Within HSE06@PBE, the monoclinic TeSe(100) surface (space group No. 5) (22.3 Å thick film) is found to have an ionization potential of 5.37 eV.
Within WC, the α-Hf(101̄0) surface (21.9 Å thick film) is found to have a density of states within about 0.2 eV of the Fermi level of 1.036 states/eV per atom.
Ga substituting for Al in Al (space group Fm-3m) (1 in 27) was studied in GGA-PBE, where its density of states within about 0.4 eV of the Fermi level equals 0.413 states/eV per atom.
Within HSE, cubic BiInCs₂Br₆ (space group No. 225) is found to have a calculated band gap of 1.30 eV.
Silicon at a substitutional site (Si_Ge) (site 1 of 2) in R8 Ge (1 of 32 replaced) was studied in GGA-PBE, where its substitution energy equals 0.28 eV.
Within GGA-PBEsol, a silicon dopant on a gallium site (Si_Ga) (site 2 of 4) in rhombohedral ordered In₀.₂Ga₀.₈N (space group No. 160) (1 of 12 replaced) (remark: doubtful: it includes the strain energy of another functional's geometry) is found to have a substitution energy of -0.24 eV.
Within rVV10, a 2D form of monoclinic ordered Sn₀.₅Ge₀.₅Sb₂Se₄ (space group No. 12) (2 layers thick) is found to have an ionization potential of 5.33 eV.
the trigonal Zn₅MgO₆(101̄0) surface (space group No. 157) (14.6 Å thick film) was studied in PBEsol+D3, where its ionization potential equals 6.02 eV.
A neutral interstitial oxygen atom (Oᵢ) in hexagonal MoTiS₂Se₂ (space group No. 187) (24-site supercell) was studied in MS2 (remark: doubtful: the average over energy may be far from the value at the Fermi level itself, and can even change the other way), where its density of states within about 0.4 eV of the Fermi level equals 0.218 states/eV per atom.
Within GGA-PBE, a neutral missing bismuth atom (v_Bi) in cubic BiLi₃ (space group No. 225) (32-atom simulation cell, Li-rich chemical potentials) is found to have a defect formation energy of 0.77 eV.
monoclinic ordered AlAs₀.₅P₀.₅ (space group No. 8) was studied in GGA-PBEsol (remark: doubtful), where its mean electron mass equals 0.38 electron masses.
Within GGA-PBEsol, trigonal ordered Hf₀.₂₅Zr₀.₇₅Se₂ (space group No. 164) is found to have a calculated band gap of 0.00 eV.
the antifluorite Rb₂S(111) surface (9.0 Å thick film) was studied in HSE06@PBE, where its ionization potential equals 3.65 eV.
diamond cubic Si was studied in SevenNet-l3i5 (machine-learned potential), where its longitudinal speed of sound in a polycrystal equals 8.282 km/s, its transverse speed of sound in a polycrystal equals 4.591 km/s and its elastic Debye temperature equals 557.0 K. As measured, Si (Fd-3m) has a longitudinal speed of sound of 8433 m/s (diamond structure), a transverse speed of sound of 5420 m/s, or 5.42 km/s (average value) and a Debye temperature of 640 K (bulk value).
A germanium dopant on a phosphorus site (Ge_P) (site 5 of 5) in orthorhombic LiP₅ (space group No. 33) (1 of 20 replaced) was studied in HSE, where its calculated gap between filled and empty levels equals 0.919 eV, its net spin moment of the cell equals 1 μB and its largest spin moment on one atom equals 0.308 μB.
PtPd2Ni3Si3 (space group Amm2) was studied in MACE-MPA-0 (machine-learned potential), where its volume equals 12.8 Å³ per atom.
Within r2SCAN+D3(BJ)-ATM, Th-site Ba in ThSbTe (space group P4/nmm) (1 in 8) (remark: doubtful: it includes the strain energy of another functional's geometry) is found to have a substitution energy of -0.93 eV.
Within GGA-PBEsol, a sulfur dopant on a chlorine site (S_Cl) in hexagonal HCdOCl (space group No. 186) (1 of 8 replaced) is found to have a calculated widest gap near the Fermi level of 1.427 eV and a calculated gap between filled and empty levels of 0.000 eV.
Within rev-vdW-DF2, a 2D form of rhombohedral GeSb₂Te₄ (space group No. 160) (1 layer thick) (remark: doubtful) is found to have a cleavage energy of 0.35 J/m².
Within r2SCAN+rVV10, the (010) surface of NiSb2 (space group Pnnm) (9.4 Å film) is found to have a work function of 4.73 eV.
the pyrite PtP₂(001) surface (8.5 Å thick film) was studied in RPBE, where its calculated band gap equals 0.00 eV.
the trigonal Cd₃SSe₂(112̄0) surface (space group No. 164) (3.9 Å thick film) was studied in RPBE, where its ionization potential equals 5.08 eV.
Within optB88-vdW, the cubic Al₁₂Nb(001) surface (space group No. 204) (7.6 Å thick film) is found to have a work function of 4.43 eV.
ZrHf2SiO8 (space group Pmmm) was studied in B3LYP, where its calculated band gap equals 3.88 eV.